{"compound": "GeIr3Pt3Si2", "space_group": "P-62m", "method": "r2SCAN+SOC", "volume [Å³/atom]": 14.6}